Simulation summary

Zn-covered Rh(111) surface (atomic Zn adlayer), surface cell area 1.01 nm²
functional: rev-vdW-DF2
remark: not checked against measurements
average E_ads at 1.0 adsorbates/nm², negative for exothermic adsorption: -1.69 eV
average E_ads at 15.9 adsorbates/nm², negative for exothermic adsorption: -1.94 eV
average E_ads at 18.9 adsorbates/nm², negative for exothermic adsorption: -1.62 eV

adlayer of dmbd on Ru(0001), 1.59 nm² cell, dmbd: 2,3-dimethylbutadiene
functional: rev-vdW-DF2
remark: not checked against measurements; a forced packing, past saturation; lies above a mixture of thinner and denser layers in rev-vdW-DF2
average E_ads at 3.1 adsorbates/nm², negative for exothermic adsorption: -1.56 eV

adsorbed layer of N(CH₃)₃ on Al-terminated Al₃Ta(110), surface cell area 1.4 nm²
functional: RPBE//rev-vdW-DF2
remark: not checked against measurements
average E_ads at 0.7 adsorbates/nm², negative for exothermic adsorption: -0.29 eV
average E_ads at 1.4 adsorbates/nm², negative for exothermic adsorption: -0.22 eV
average E_ads at 2.2 adsorbates/nm², negative for exothermic adsorption: -0.13 eV
average E_ads at 2.9 adsorbates/nm², negative for exothermic adsorption: 0.13 eV

CH₃ adlayer on the Pt(111) surface, surface cell area 1.29 nm²
functional: RPBE//rev-vdW-DF2
remark: at best metastable in rev-vdW-DF2; a forced packing, past saturation
average E_ads at 11.7 adsorbates/nm², negative for exothermic adsorption: -0.69 eV

adsorbed layer of CO on Si-terminated CoSi₂(111), surface cell area 1.12 nm²
functional: r2SCAN+rVV10//rev-vdW-DF2
remark: not checked against measurements; the surface itself rearranges; at best metastable in rev-vdW-DF2; a forced packing, past saturation
average E_ads at 14.3 adsorbates/nm², negative for exothermic adsorption: -0.63 eV

CH₃ adlayer on the W(110) surface, surface cell area 1.14 nm²
functional: r2SCAN+rVV10//rev-vdW-DF2
remark: at best metastable in rev-vdW-DF2; a forced packing, past saturation
average E_ads at 14.1 adsorbates/nm², negative for exothermic adsorption: -1.23 eV

C₆H₆ overlayer on tetragonal WSi₂(112) with Si termination, surface cell area 1.66 nm²
functional: optB88-vdW//rev-vdW-DF2
remark: not checked against measurements; at best metastable in rev-vdW-DF2; a forced packing, past saturation
average E_ads at 4.8 adsorbates/nm², negative for exothermic adsorption: 0.86 eV

an adlayer of PF3 on Al/Ru-terminated RuAl(110), 1.01 nm² cell
functional: RPBE//rev-vdW-DF2
remark: not checked against measurements; a forced packing, past saturation
average E_ads at 6.9 adsorbates/nm², negative for exothermic adsorption: -0.12 eV

CO-covered Sc/Si-terminated ScSi(010) (c < a < b setting), surface cell area 1.16 nm²
functional: RPBE//rev-vdW-DF2
remark: not checked against measurements; the surface itself rearranges; the program warned about an electronic state
average E_ads at 13.8 adsorbates/nm², negative for exothermic adsorption: -0.30 eV

an adlayer of chd on Ir(211), 1.82 nm² cell, chd: 1,3-cyclohexadiene
functional: rev-vdW-DF2
remark: not checked against measurements
average E_ads at 3.8 adsorbates/nm², negative for exothermic adsorption: -1.71 eV

an adlayer of CH3 on Si/Ti-terminated Ti5Si3(0001), 1.44 nm² cell
functional: optB88-vdW//rev-vdW-DF2
remark: not checked against measurements; the surface itself rearranges; at best metastable in rev-vdW-DF2; its magnetic state may differ from rev-vdW-DF2's; the program warned about an electronic state
average E_ads at 12.5 adsorbates/nm², negative for exothermic adsorption: -1.38 eV

an adlayer of NO on Si-terminated tetragonal MoSi2(112), 1.24 nm² cell
functional: rev-vdW-DF2
remark: not checked against measurements; the surface itself rearranges; at best metastable in rev-vdW-DF2; lies above a mixture of thinner and denser layers in rev-vdW-DF2
average E_ads at 8.1 adsorbates/nm², negative for exothermic adsorption: -2.45 eV

an adlayer of PhEt on Mo(110), 1.75 nm² cell, PhEt: ethylbenzene
functional: RPBE//rev-vdW-DF2
remark: not checked against measurements
average E_ads at 0.6 adsorbates/nm², negative for exothermic adsorption: -0.88 eV
average E_ads at 1.1 adsorbates/nm², negative for exothermic adsorption: -0.82 eV
average E_ads at 1.7 adsorbates/nm², negative for exothermic adsorption: -0.71 eV
average E_ads at 2.3 adsorbates/nm², negative for exothermic adsorption: -0.43 eV

overlayer of NH₃ on Si-terminated C54-phase TiSi₂(111), surface cell area 1.36 nm²
functional: r2SCAN+rVV10//rev-vdW-DF2
remark: not checked against measurements
average E_ads at 0.7 adsorbates/nm², negative for exothermic adsorption: -0.77 eV
average E_ads at 2.9 adsorbates/nm², negative for exothermic adsorption: -0.57 eV
average E_ads at 4.4 adsorbates/nm², negative for exothermic adsorption: -0.46 eV

C₆H₆(ads) layer on TiSi(210) (Si-term., b < c < a), surface cell area 0.97 nm²
functional: RPBE//rev-vdW-DF2
remark: not checked against measurements
average E_ads at 1.0 adsorbates/nm², negative for exothermic adsorption: 0.21 eV
average E_ads at 2.1 adsorbates/nm², negative for exothermic adsorption: 0.27 eV
average E_ads at 3.1 adsorbates/nm², negative for exothermic adsorption: 0.30 eV
average E_ads at 4.1 adsorbates/nm², negative for exothermic adsorption: 0.32 eV

PF₃(ads) on RuSi(110) (CsCl structure type), mixed Ru–Si termination, surface cell area 0.97 nm²
functional: r2SCAN+rVV10//rev-vdW-DF2
remark: not checked against measurements; at best metastable in rev-vdW-DF2; a forced packing, past saturation
average E_ads at 7.2 adsorbates/nm², negative for exothermic adsorption: -0.71 eV

an adlayer of PF3 on Ni/Si-terminated NiSi(010) (axes b < a < c), 1.16 nm² cell
functional: rev-vdW-DF2
remark: not checked against measurements
average E_ads at 0.9 adsorbates/nm², negative for exothermic adsorption: -1.04 eV
average E_ads at 1.7 adsorbates/nm², negative for exothermic adsorption: -1.06 eV
average E_ads at 2.6 adsorbates/nm², negative for exothermic adsorption: -1.07 eV
average E_ads at 3.5 adsorbates/nm², negative for exothermic adsorption: -1.04 eV
average E_ads at 6.1 adsorbates/nm², negative for exothermic adsorption: -0.76 eV

an adlayer of vtms on Al-terminated θ-CuAl2(001), 1.46 nm² cell, vtms: vinyltrimethylsilane, SiC5H12
functional: rev-vdW-DF2
remark: not checked against measurements; a forced packing, past saturation
average E_ads at 4.8 adsorbates/nm², negative for exothermic adsorption: 0.57 eV

CH₃* on Al-terminated γ-TiAl(110), surface cell area 1.37 nm²
functional: RPBE//rev-vdW-DF2
remark: not checked against measurements; the surface itself rearranges; at best metastable in rev-vdW-DF2; lies above a mixture of thinner and denser layers in rev-vdW-DF2; may be far too high, as forms that rebuild the surface were set aside
average E_ads at 13.9 adsorbates/nm², negative for exothermic adsorption: -0.78 eV

an adlayer of NH3 on Al/Ni-terminated NiAl(110), 0.94 nm² cell
functional: rev-vdW-DF2
remark: not checked against measurements
average E_ads at 1.1 adsorbates/nm², negative for exothermic adsorption: -0.88 eV
average E_ads at 2.1 adsorbates/nm², negative for exothermic adsorption: -0.80 eV
average E_ads at 3.2 adsorbates/nm², negative for exothermic adsorption: -0.71 eV
average E_ads at 4.3 adsorbates/nm², negative for exothermic adsorption: -0.66 eV
average E_ads at 5.3 adsorbates/nm², negative for exothermic adsorption: -0.53 eV
average E_ads at 6.4 adsorbates/nm², negative for exothermic adsorption: -0.44 eV

Mo/N-terminated β-Mo₂N(001) with an adsorbed layer of CO, surface cell area 1.08 nm²
functional: rev-vdW-DF2
remark: not checked against measurements
average E_ads at 0.9 adsorbates/nm², negative for exothermic adsorption: -2.04 eV
average E_ads at 3.7 adsorbates/nm², negative for exothermic adsorption: -1.93 eV
average E_ads at 5.6 adsorbates/nm², negative for exothermic adsorption: -1.74 eV
average E_ads at 9.3 adsorbates/nm², negative for exothermic adsorption: -1.61 eV
average E_ads at 11.1 adsorbates/nm², negative for exothermic adsorption: -1.54 eV
average E_ads at 12.0 adsorbates/nm², negative for exothermic adsorption: -1.42 eV

adsorbed layer of C₆H₆ on Al-terminated Al₃Ti(110), surface cell area 1.87 nm²
functional: RPBE//rev-vdW-DF2
remark: not checked against measurements; at best metastable in rev-vdW-DF2; a forced packing, past saturation; lies above a mixture of thinner and denser layers in rev-vdW-DF2
average E_ads at 3.7 adsorbates/nm², negative for exothermic adsorption: 2.02 eV

an adlayer of NO on Si-terminated ZrSi2(021) (axes c < a < b), 0.92 nm² cell
functional: r2SCAN+rVV10//rev-vdW-DF2
remark: not checked against measurements; the surface itself rearranges; at best metastable in rev-vdW-DF2; lies above a mixture of thinner and denser layers in rev-vdW-DF2
average E_ads at 4.4 adsorbates/nm², negative for exothermic adsorption: -2.44 eV
average E_ads at 6.6 adsorbates/nm², negative for exothermic adsorption: -2.43 eV

surface-bound NO on the mixed Al/Sc-terminated (111) plane of Al₃Sc, surface cell area 1.16 nm²
functional: optB88-vdW//rev-vdW-DF2
remark: not checked against measurements; at best metastable in rev-vdW-DF2
average E_ads at 6.9 adsorbates/nm², negative for exothermic adsorption: -2.91 eV